Computed values

crystal & case & theory & remark & transition-state energy relative to the gas-phase reactant [eV] \\
\hline
the reaction CH3CH(CH3)OH* → CH3CH(CH2)OH* + H* on Mo(110) precovered with 5.3 Br per nm² & 1.12 nm² cell & optB88-vdW//rev-vdW-DF2 & the same calculation in rev-vdW-DF2 missed its lab check on clean surfaces' barriers; any barrier to entering the layer is left out & 0.12 \\
the reaction Rh(MeCp)(chd)* → Rh(chd)* + (MeCp)* on Rh(111) precovered with 10.2 H per nm² & 1.57 nm² cell, chd: 1,3-cyclohexadiene & rev-vdW-DF2 & this method missed its lab check on clean surfaces' barriers; the path may rise further; any barrier to entering the layer is left out; only an estimate, as no saddle converged & -0.69 \\
HCHO* → CH2* + O* on Ir(111) precovered with 2.9 CH2CHCH2/nm² & slab cell with a surface area of 1.03 nm² & rev-vdW-DF2 & this method missed its lab check on clean surfaces' barriers; any barrier to entering the layer is left out & -0.01 \\
reaction Ru(dmpd)2* → Ru(dmpd)* + dmpd* on Ru(0001) precovered with 1.3 dmpd per nm² & 1.59 nm² cell, dmpd: 2,4-dimethylpentadienyl & r2SCAN+rVV10//rev-vdW-DF2 & the same calculation in rev-vdW-DF2 missed its lab check on clean surfaces' barriers; any barrier to entering the layer is left out; the saddle is mainly another motion than the bond's breaking & -0.20 \\